Calculations on w-AlN:Dy with Dy at 33.3% of cation sites (σ = 0, monodomain, single SQS configuration, Al$_{32}$Dy$_{16}$N$_{48}$) with DFT (LDA) (remark: the same calculation in r2SCAN+rVV10 missed its lab check) yield a piezoelectric charge constant d33 of 18.7 pm/V, a piezoelectric charge constant d31 of -8.1 pm/V, a piezoelectric charge constant d15 of -5.8 pm/V and a d$_{33,f}$ with in-plane substrate clamping, along c of 9.50 pm/V. With HSE06 ΔSCF on r²SCAN+rVV10 geometries, we obtain for a Cl atom (in C2H5Cl3Ta; bonded to Ta; accepting an H bond from O; one of 3 alike) of the adsorbed product of the step O-TaCl4* + BEt3 → O-TaEtCl3* + BEt2Cl (earlier: TaCl5 binds at O-H and loses Cl as HCl) on OH-terminated α-cristobalite SiO$_2$(101) bearing 4.9 single Si–OH groups per square nanometer (θ = 0.61 nm⁻²) (remark: not checked against measurements; the product may have lower forms) a shift in chlorine 2p3/2 binding energy from the average for nonequivalent chlorine atoms bonded to tantalum in TaCl$_5$ vapor of -1.04 eV. With DD-r²SCAN, we obtain for a vacancy of O next to interstitial H in alpha-Al2O3 (R-3c) (in its lowest form at each charge) (remark: not checked against measurements) a relaxation volume ΔV$_{rel}$ of the -3 charge state, Fermi energy at the valence band edge of 15.5 Å3, a ΔV$_{rel}$ (q = -3, E$_F$ = E$_C$) of -8.7 Å3, a sensitivity of the defect formation energy to biaxial tensile strain in the (001) plane, charge state -3, electron chemical potential at the VBM of -717 meV/%, a minimum ∂E$_{form}$/∂ε over orientations, uniaxial tension along [100] with lateral relaxation, charge state -3, Fermi level at E$_v$ of -402 meV/% and a max. dE_f/dε over orientations (uniaxial stress ∥ [100], tensile ε > 0, q = -3, E$_F$ = E$_{VBM}$) of -70 meV/%. Calculations on B on F's site in rhombohedral YOF (R-3m) (with the pure elements as reservoirs) with rev-vdW-DF2 with HSE06 band edges (remark: an unsure finite-size correction; not checked against measurements) yield a defect formation energy with E$_F$ halfway between the VBM and CBM of 7.16 eV and a q minimizing the formation energy E$_f$(q) at E$_F$ = E$_g$/2 above the VBM of 4 e. With DFT-PBEsol, we obtain for the Lu vacancy on Lu-terminated CrB-type LuSi(010) (ideal cut, lowest-energy termination) (remark: the same calculation in r2SCAN missed its lab check on pure metals' adatoms; uses lower magnetic states in which it wasn't relaxed; this ideal face wouldn't be stable in equilibrium) a barrier height for migration along the [001] direction of 2.92 eV, an E$_f$ + E$_m$, diffusion ∥ [001], stoichiometric, 300 °C of 3.47 eV, a migration barrier across [001] of 3.05 eV and a diffusion activation energy Q = E$_f$ + E$_m$ across [001], stoichiometric crystal at 300 °C of 3.61 eV. Calculations on the gas-phase dissociative ionization e⁻ + SiPhF2 → SiPhF + F⁺ + 2 e⁻ with ωB97M-V//ωB97X-D3(BJ) (remark: not checked against measurements) yield a thermodynamic energy threshold E$_{thr}$ at 0 K of 22.31 eV. Calculations on Si3Ge (P-4m2) with Al on 0.694% of the Si sites (2.5×10²⁰ cm⁻³) (ordered alloy, periodic array of neutral dopants, site beside 2 Si and 2 Ge, at the undoped r2SCAN lattice, site symmetry mm2, no spin-orbit coupling) with LAK on r²SCAN geometries (remark: not checked against measurements; another form is close in energy, and other methods may prefer it) yield a dopant-induced VB edge shift (host-core reference) of 0.062 eV, a retained spectral weight at the valence band maximum (VBM) of 91 %, an Al contribution to the valence band maximum of 1.8 %, a CBM shift upon doping, with host-core alignment of 0.018 eV, an unfolded weight at the conduction band edge E$_c$ of 99 % and a CBM weight on Al of 0.3 %. Calculations on the Al adatom on Al-terminated fluorite PtAl2(111) (unreconstructed surface, lowest-energy termination) with RPBE + transition-state theory with r²SCAN vibrations (remark: the same calculation in r2SCAN missed its lab check on pure metals' adatoms) yield a log10 of the defect diffusivity in cm²/s at 300 °C of -8.3, a log10 [δ_sD_s (cm³/s)], 100 °C, stoichiometric compound of -24.3, a log10 [δ_sD_s (cm³/s)], 300 °C, stoichiometric compound of -18.9 and a log10 [δ_sD_s (cm³/s)], 400 °C, stoichiometric compound of -17.4. Calculations on NiAl (CsCl prototype), Σ3 (111)[1$\bar{1}$0] symmetric tilt grain boundary, Ru on Ni site (1 solute atom per 0.57 nm²) with DFT-r2SCAN (remark: not checked against measurements) yield a Rice-Wang change in cleavage work per impurity atom (negative when embrittling), impurity at its minimum-energy site on either cleaved surface of 0.01 eV, a work of separation with solute minus that without, per area (solute at the most stable site of either fracture surface) of 0.00 J/m^2 and a free-surface segregation energy ΔE$_{seg}$^FS in NiAl, relative to the solute on a substitutional bulk site, for the most stable site on either fracture surface (negative = segregation favored) of -0.17 eV. With HSE06 on r²SCAN geometries, we obtain for interstitial Li at the coherent twin boundary on (111) in ZnTe (F-43m) (a rotation twin, charge +1) (remark: not checked against measurements) a minimum segregation energy over sites in the planar fault, for the side of the polar fault on which the defect has the lower energy, negative if bound to the fault of -0.028 eV. With ωB97X-D3(BJ), we obtain for the transition state of the gas-phase protolysis SiCl(CH3)3 + HCOOH → Si(CH3)3(OCHO) + HCl (singlet path) an imaginary-mode wavenumber (magnitude) of 165 cm-1 and a Hirshfeld charge of the first reactant fragment of -0.15 e. With r²SCAN ΔSCF, we obtain for the C-B pair ($\mathrm{C_{i}}$–$\mathrm{B_{Si}}$) in diamond cubic silicon (Fd$\bar{3}$m, No. 227) (charge -1, atom: C with 1 B at 1.48 Å and 2 Si at 1.83 Å, part of the defect) (remark: such values missed their lab check; one k-point can split like atoms by about 0.3 eV) a C 1s binding energy minus that of carbon substituting for silicon in charge state 0 of -2.76 eV, an initial-state component of the C 1s XPS chemical shift, referenced to carbon substituting for silicon in the 0 charge state of -2.54 eV and a core-hole screening contribution to the C 1s binding-energy shift with respect to substitutional C_Si with charge 0 of -0.22 eV. Calculations on oxygen vacancy, low-density amorphous InGaZnO$_4$, 5.53 g/cc (sample-averaged, Fermi level at the conduction band minimum (n-type limit), ½O$_2$ reference) with HISS (remark: a learned potential made the glass; not checked against measurements) yield an E$_f$ + E$_m$ (lowest formation energy, long-range migration barrier), q = +2 of 5.04 eV. With LAK on r²SCAN geometries, we obtain for a Ga atom (bonded to 4 O; 2.97 Å from the defect) at an O vacancy (charge +2; the missing O was bonded to 2 Ga and 1 Zn; nearest metals Zn at 2.6 Å, Ga at 3.0 Å, Zn at 3.1 Å, Ga at 3.1 Å and In at 3.1 Å) in amorphous In-Ga-Zn oxide (In:Ga:Zn = 1:1:4) (remark: such values missed their lab check; a learned potential made the glass; includes a lasting rearrangement of the glass) a ⁷¹Ga quadrupole coupling constant (C_Q) of 19.2 MHz. With ωB97X-D3(BJ), we obtain for gaseous Ir(NH3)⁻ (triplet, in loosely held pieces, anion of: ammineiridium) a R_Ir–N of 3.547 Å. With HSE06 on r²SCAN geometries, we obtain for an O atom (bonded to 2 In and 1 Ga; 2.76 Å from the defect) at interstitial H (charge -1; as a hydroxyl; nearest metals Ga at 2.5 Å, In at 2.8 Å, Zn at 2.8 Å, Zn at 3.2 Å and Ga at 3.3 Å) in amorphous In-Ga-Zn-O (In:Ga:Zn = 3:1:2) (remark: such values missed their lab check; a learned potential made the glass; it may ionize in a larger cell; metals trap two of the electrons, and in HSE06 such forms are almost never as stable as charge +1) a NQCC C_Q for ¹⁷O of -5.50 MHz. With RPBE ΔSCF on r²SCAN+rVV10 geometries, we obtain for a surface Al atom (bonded to 6 Ru and 4 Al, and to Cl and P of the adsorbate; level with the adsorbate-free surface's top heavy atom; one of 2 alike) beside reacted PCl3 (split into P (on Al and Ru) and 3 × Cl (on Al and Ru)) on bare (110) face of RuAl (θ = 1.00 nm⁻²) (remark: its lab check passed, but had no case like this; its calibration, in a metal, may not carry over; other products may be lower) an Al 2p3/2 binding energy (referenced to the Fermi level, calibrated to one measured line) of 72.77 eV. Calculations on the recoil ejection of SiF from the surface of Si0.5Ge0.5(100)-(2×1), with one H on each dimer atom, then modified (H replaced by F: 1.6 per nm²) (kick along the outward normal to the group SiF as a whole, which has 3 Si-Ge bonds to the surface and whose Si lies 1.53 Å below the highest atom, 1.22 nm² cell at 0 K) with DFT-r2SCAN (remark: Bader's method divides the host's own bonds unreliably) yield an initial Bader charge of the Si recoil atom of 1.10 e and an avg. Bader charge (bonded Ge neighbors, pre-kick) of -0.14 e. Calculations on Pca2_1 ZrO$_2$:(Gd,Ce) with 6.25% Gd and 3.12% Ce on the cation sublattice and 1.56% charge-compensating V_O on the O sublattice (zero stress, one Zr$_{29}$Gd$_2$CeO$_{63}$ special quasirandom structure (SQS)) with r²SCAN+rVV10 (remark: not checked against measurements) yield a lattice parameter a of 5.291 Å, a cell length b of 5.094 Å and a c-axis lattice constant of 5.128 Å. With r²SCAN+rVV10, we obtain for ZrO$_2$:Y (Pca2₁, 6.25% cation-site substitution, 1.56% of O sites vacant for charge balance) (uniform cation-plane-crossing switching path through Pbcm (oxygen crosses), (001) film, ε$_{biax}$ = +1%, one quasirandom Zr$_{30}$Y$_2$O$_{63}$ cell) (remark: this method missed its lab check; real films switch at far lower fields) an intrinsic coercive field from the maximum slope of the switching path, forward of 15.1 MV/cm and an E$_c$ (intrinsic, max. path slope, backward) of 14.1 MV/cm. Calculations on the gas-phase reaction Zn(NH2)(NMe2) → Zn(NH2) + NMe2 with ωB97M(2)//PBE0-D3(BJ) (remark: not checked against measurements) yield a BDE at 298 K of 299.6 kJ/mol. With optB88-vdW//r²SCAN+rVV10, we obtain for the reaction CoCp2 → Co(C5H5)* + C5H5* (CoCp2 = bis(cyclopentadienyl)cobalt) at a full inhibitor layer of aniline (bound by aniline → C6H6N* + ½ H2; 2.0 per nm²) on Co(0001) (clean surface) (surface cell area 1.47 nm²) (remark: not checked against measurements; a surface atom is drawn up, over an unknown barrier; from a constrained structure, not a true saddle; its electronic state is in doubt; the true top may be higher) an E$_a$ from the adsorbed state of 2.87 eV. With LAK on r²SCAN geometries, we obtain for an O atom (bonded to 2 Ga and 1 Zn at 1.83 to 2.05 Å) (the lower in coupling of 2 such) in a-GaZnO (Ga:Zn = 1:1) (defect-free, melt-quenched sample 1) (remark: such values missed their lab check; a learned potential made the glass) a NQCC C_Q for ¹⁷O of 4.57 MHz. Calculations on the gas-phase dissociative electron attachment e⁻ + PH(OMe) → P(OMe)⁻ + H with ωB97M-V//ωB97X-D3(BJ) (remark: not checked against measurements) yield a thermodynamic energy threshold E$_{thr}$ at 0 K of 2.46 eV. With transition-state theory on rev-vdW-DF2//r²SCAN+rVV10, we obtain for TiBr4 adsorbed on bare Cu(111) (0.88 nm² cell) (remark: this method missed its lab check on desorption) an Arrhenius desorption activation energy of the intact molecule at 250 °C of 1.21 eV, a log10 of the rate constant for non-dissociative desorption in s⁻¹ at 150 °C of 2.5, a log10 of the rate constant for non-dissociative desorption in s⁻¹ at 250 °C of 5.3, a log10 of the rate constant for non-dissociative desorption in s⁻¹ at 350 °C of 7.1 and a log10 of the rate constant for non-dissociative desorption in s⁻¹ at 450 °C of 8.5. With rev-vdW-DF2, we obtain for Al(C$_2$H$_5$)Cl$_2$ on the Al/Sc-terminated (111) surface of Al$_3$Sc a maximum Al-Cl bond length within the adsorbate of 2.40 Å. Calculations on the removal of one surface atom as SiF4(g) on 4H-SiC(0001), with one H on each top Si atom, after replacing 12.2 H per nm² by F (0.98 nm² cell) with RPBE//r²SCAN+rVV10 (remark: not checked against measurements; a rebuilt layer, which a real surface needn't reach; an upper bound; on the hexagonally stacked one of this polytype's two terraces) yield an energy of removal at the most favourable site found, using surface ligands where any are needed of 7.59 eV. Calculations on *SiF$_3$ → *SiF$_2$ + *F over Mo(321) with harmonic transition-state theory on r²SCAN+rVV10//rev-vdW-DF2 (remark: the same calculation in rev-vdW-DF2 missed its lab check on barriers) yield a log10 of the forward rate constant in s⁻¹ at 200 °C of 10.4, a log10 of the forward rate constant in s⁻¹ at 300 °C of 10.9, a log10 of the forward rate constant in s⁻¹ at 400 °C of 11.2 and a log10 of the reverse rate constant in s⁻¹ at 300 °C, per site at unit coverages of 4.3. With ωB97M-V/SMD//B3LYP-D4 with 12 explicit outer waters and a learned potential's vibrations, we obtain for the aqueous conversion of [Hf(C3H2O4)(OH)3(H2O)]⁻ (octahedral, singlet, ligand bound by 2 carboxyl O) to [Hf(C3H2O4)(OH)3(H2O)2]⁻ (octahedral, singlet, ligand bound by 1 carboxyl O) (balanced by liquid water; ligand, in any protonation state: malonate) (remark: not checked against measurements; unsure by about 10 kJ/mol) a standard Gibbs energy change at 25 °C of 15.0 kJ/mol. Calculations on the HF-induced splitting of the Si–N bond in a water-solvated silicon nitride cluster (SiF$_3$-N(SiH$_3$)$_2$) (associative attack at 1 molar etchant, with 3 more water molecules included explicitly) with ωB97M-V/SMD//B3LYP-D4 (remark: this method missed its lab check) yield an electronic energy of INT3 (adduct) relative to the separated reactants of -100.5 kJ/mol, a relative electronic energy of TS4 (Si–N bond breaking, separated reactants set to zero) of -77.1 kJ/mol and an electronic energy of the product complex relative to the isolated reactants of -99.8 kJ/mol. Calculations on Hf$_{0.5}$Zr$_{0.5}$O$_2$:Ho (Pca2₁, 6.25% cation-site substitution, 1.56% of O sites vacant for charge balance) (zero stress, one Hf$_{15}$Zr$_{15}$Ho$_2$O$_{63}$ special quasirandom structure (SQS)) with DFT-PBEsol (remark: not checked against measurements) yield a lattice parameter a of 5.254 Å, a cell length b of 5.050 Å and a c-axis lattice constant of 5.084 Å. With PBEsol ΔSCF on r²SCAN+rVV10 geometries, we obtain for a Si atom (in Cl3Si; bonded to 3 Cl, and to O of the surface) of reacted SiCl4 (split into Cl3Si (on O and Zr) and Cl (on Zr)) on bare monoclinic-phase ZrO$_2$ ($\bar{1}$11) substrate (θ = 0.75 nm⁻²) (remark: its lab check passed, but had no case like this; other products may be lower) a Si 2p3/2 binding energy (referenced to the vacuum level of the adsorbate-free surface, calibrated to one measured line) of 108.55 eV.